compound  symmetry  theory  remark  result
rubidium lutetium double phosphate (Rb3Lu(PO4)2)  P-3m1  r²SCAN  -  hole mass (in the ab plane) 8.8 m_e; hole mass (along c) 3.1 m_e
CuNb5  P4/mmm  r²SCAN  -  reflectance (450 nm) 57 %; reflectance (550 nm) 59 %; reflectance (633 nm) 64 %; reflectance (650 nm) 65 %
AlCu2YSr2O7  Ima2  r²SCAN  -  formation energy -2.59 eV/atom
K4BrCl3  Cmmm  HSE06  -  calculated band gap 6.09 eV
PuSr2LiSe4  P2/m  r2SCAN+rVV10  -  electron effective mass 13.00 m_e
Sn4Ni3Th3  I-43d  r²SCAN  -  shear modulus 34.7 GPa; Young's modulus 93.4 GPa; Poisson ratio 0.35; density 9.94 g/cm³; hydrostatic bulk modulus 101 GPa; universal anisotropy index 0.00
Er2SmK3O6  C2/m  r²SCAN  4f levels left out  energy above hull 5 meV/atom; density 6.02 g/cm³
NbAg7S6  P1  r2SCAN shifted to the HSE06 gap  -  refractive index at 589 nm (at 59° from b) 3.21; refractive index at 589 nm (at 42° from b) 3.29; refractive index at 589 nm (at 15° from a) 3.39
Cr3Ta3C  Fd-3m  r²SCAN  -  elastic constant (C11) 484 GPa; elastic constant (C12) 167 GPa; elastic constant (C44) 149 GPa
Al2CaBa2As4  C2/m  r2SCAN+rVV10 shifted to the HSE06 gap  -  refractive index at long wavelengths 3.03; electronic permittivity 9.18; refractive index at 589 nm 3.64; birefringence at long wavelengths 0.096; birefringence at 589 nm 0.637; onset of direct absorption at 1 per μm 1.34 eV
Cu3ZnO6H6Cl2  P-3m1  r2SCAN+U+rVV10  -  mean Bader basin volume (Cu) 9.5 Å³; mean Bader basin volume (Zn) 9.8 Å³; mean Bader basin volume (O) 13.4 Å³; mean Bader basin volume (H) 2.4 Å³; mean Bader basin volume (Cl) 27.7 Å³
TiCoCsSe3  P21/m  r2SCAN+rVV10  -  electron density of states mass 1.9 m_e; effective density of conduction states at 300 K 6.4e+19 per cm³; distance to the next conduction band of its spin 0.07 eV; hole mass 2.6 m_e; hole density of states mass 4.3 m_e; effective density of valence states at 300 K 2.2e+20 per cm³